Calculated properties

initially bare Si(100), with buckled dimers (p(2×2)), after adsorbing 1.7 S per nm², 1.18 nm² cell / r²SCAN+rVV10 / mean Bader charge before the modification (surface Si bonded to 1 S of the added atoms): -0.01 e / mean Bader charge after the modification (surface Si bonded to 1 S of the added atoms): 0.47 e / mean length of the intact back bonds to Si before the modification (surface Si bonded to 1 S of the added atoms): 2.352 Å / mean length of the intact back bonds to Si after the modification (surface Si bonded to 1 S of the added atoms): 2.328 Å
initially clean Ru(10-10) after adsorption of 2.2 Cl atoms per nm², cell area 0.92 nm² / r²SCAN+rVV10 (remark: its electronic state is in doubt; r2SCAN+rVV10's magnetism here may be an artefact) / mean Bader charge before the modification (surface Ru bonded to 1 Cl of the added atoms): -0.04 e / mean Bader charge after the modification (surface Ru bonded to 1 Cl of the added atoms): 0.13 e / mean length of the intact back bonds to Ru before the modification (surface Ru bonded to 1 Cl of the added atoms): 2.627 Å / mean length of the intact back bonds to Ru after the modification (surface Ru bonded to 1 Cl of the added atoms): 2.648 Å
F/HfN(100) with 9.8 F atoms nm⁻² adsorbed on the originally clean surface, cell area 0.81 nm² / r²SCAN+rVV10 (remark: a rebuilt layer, which a real surface needn't reach; r2SCAN+rVV10's magnetism here may be an artefact) / mean Bader charge before the modification (lifted surface Hf bonded to 5 F of the added atoms): 2.04 e / mean Bader charge after the modification (lifted surface Hf bonded to 5 F of the added atoms): 2.83 e
initially bare SrO-terminated tetragonal SrTiO3(001) surface with 2 F in place of each of 7.4 O per nm², cell area 1.21 nm² / r²SCAN+rVV10 (remark: a rebuilt layer, which a real surface needn't reach) / mean Bader charge before the modification (surface Sr bonded to 6 F of the added atoms): 1.61 e / mean Bader charge after the modification (surface Sr bonded to 6 F of the added atoms): 1.72 e / mean length of the intact back bonds to O before the modification (surface Sr bonded to 6 F of the added atoms): 2.636 Å / mean length of the intact back bonds to O after the modification (surface Sr bonded to 6 F of the added atoms): 2.962 Å
initially bare InP(110), after adsorbing 10.9 I per nm², 1.47 nm² cell / r²SCAN+rVV10 (remark: a rebuilt layer, which a real surface needn't reach) / mean Bader charge before the modification (lifted surface In bonded to 4 I of the added atoms): 0.87 e / mean Bader charge after the modification (lifted surface In bonded to 4 I of the added atoms): 1.16 e / mean length of the intact back bonds to P before the modification (lifted surface In bonded to 4 I of the added atoms): 2.509 Å / mean length of the intact back bonds to P after the modification (lifted surface In bonded to 4 I of the added atoms): 2.675 Å